Computed values

* crystal of WS2 with tantalum doping of 10^20.7 per cm³, thermally annealed at 425 °C following 600 °C growth at anion share 0.7 under hydrogen at 10^−3.5 bar: VASP (PBEsol) (remark: hydrogen from H2 or its compound with the anion, whichever gives it the lower chemical potential) log10 of the hole concentration in cm⁻³ 20.70, supersaturation of the dopant 0.0163 eV
* GaSb with 40% AlSb, doped with 10^19.5 cm⁻³ Be, grown at 650 °C with anion share 0.85 and 10^−3 bar of hydrogen, annealed at 350 °C: our DFT code (r²SCAN) log10 of the hole concentration in cm⁻³ 19.50, log10 of the compensating charge density in e/cm³ 14.56, log₁₀(solubility/cm⁻³) 20.40, supersaturation of the dopant -0.424 eV
* 4H-SiC crystal grown in hydrogen (10^−1 bar, 2200 °C, anion share 1) with Al incorporated at 10^19.6 cm⁻³ and then heat-treated at 1200 °C: VASP (PBEsol with hybrid band edges) (remark: hydrogen from H2 or its compound with the anion, whichever gives it the lower chemical potential) log10 of the hole concentration in cm⁻³ 17.19, acceptor level above the valence band maximum 0.354 eV, supersaturation of the dopant -0.620 eV
* ZnTe containing 10^15 Li atoms/cm³, grown at 930 °C and anion richness 1 (0 = anion-poor, 1 = anion-rich): HSE (33% exact exchange) defect energies in mass action log10 of the hole concentration in cm⁻³ 18.01, log10 of the compensating charge density in e/cm³ 14.02